Calculated properties

formula	space group	system	functional	remark	result	expt.
(110)-oriented bcc gold surface	-	d_slab = 4.6 Å	WC	doubtful: it includes the strain energy of another functional's geometry	γ_surf 1.0 J/m2	Au (Fm-3m): mean surface energy = 1.37 J/m² (measurement temperature uncertain)
MoWTaN3	P3m1, trigonal	-	DFT (LDA)	-	electronic density of states near the Fermi level (within about 0.4 eV) 0.482 states/eV per atom	-
(11-20)-oriented 1T-platinum ditelluride surface	-	d_slab = 10.1 Å	DFT (LDA)	-	γ_surf 1.0 J/m2	-
(110)-oriented gallium phosphide surface	-	d_slab = 5.8 Å	GLLB-SC	-	computed energy band gap 1.1 eV	bulk GaP (F-43m): band gap = 2.24 eV (300 K)
Mo2SSe3	P-6m2, hexagonal	I_Se (site 1 of 3), 16.7% I-doped	DFT-HSE06	doubtful	net spin magnetisation per cell 0.040 μB; maximum spin magnetic moment on a single atom 0.030 μB	-
(110)-oriented alpha-copper indium diselenide surface	-	d_slab = 10.2 Å	DFT-PBE	-	computed energy band gap 0.6 eV	bulk CuInSe2 (chalcopyrite, I-42d): band gap = 1.02 eV (300 K)
In3PAsSb	Cm	-	DFT-PBEsol	-	VRH shear modulus G 26.17 GPa; Hill-averaged Young's modulus 67.76 GPa; Poisson's ratio (Hill) 0.294; empirically estimated Vickers hardness 3.952 GPa; vL (polycrystal) 4.055 km s⁻¹; S-wave velocity of the polycrystalline material 2.189 km s⁻¹	-
NiRuSi2	Pmn21, orthorhombic	Vac_Ru (q = 0), 32-site supercell, all Δμ = 0 relative to the elemental phases	DFT (LDA)	doubtful: it includes the strain energy of another functional's geometry	energy of formation 3.0 eV	-